DFT-HSE06 gives an interfacial As-vacancy–2H complex at the Al₂O₃/In₀.₅Ga₀.₅As(001) interface with As termination (distance from interface 1 1.1 Å, within In₀.₅Ga₀.₅As, upper (001) face ending in As and adjoining Al₂O₃) (remark: one site in one model; not checked against measurements) a binding energy (positive if bound) relative to 2 separate atoms of interstitial H 9.1 Å into the In0.5Ga0.5As (Fermi level at the VBM of In0.5Ga0.5As) of 1.27 eV, a binding energy (positive if bound) relative to 2 separate atoms of interstitial H 9.1 Å into the In0.5Ga0.5As (Fermi level at mid-gap of In0.5Ga0.5As) of 2.12 eV and a binding energy (positive if bound) relative to 2 separate atoms of interstitial H 9.1 Å into the In0.5Ga0.5As (Fermi level at the CBM of In0.5Ga0.5As) of 2.64 eV.